DFT results

formula & system & method & remark & result \\
\hline
substitutional P on the Si site at the NiSi(212)/Si(001) interface & 1.69×10¹⁴ cm⁻² & DFT-HSE06 & a nearly equal site gives another shift; an idealized interface; the same calculation in r2SCAN failed its lab check & Schottky barrier height for electrons, φ$_{Bn}$ 0.57 eV; Schottky barrier height for holes 0.58 eV \\
Pm$\bar{3}$m TlBr (110) covered by Fm$\bar{3}$m HfO$_2$ (110) & - & r²SCAN+rVV10 with HSE06 band edges & - & valence band lineup (HfO$_2$ measured from TlBr) -0.70 eV; conduction band lineup (HfO$_2$ measured from TlBr) 2.88 eV \\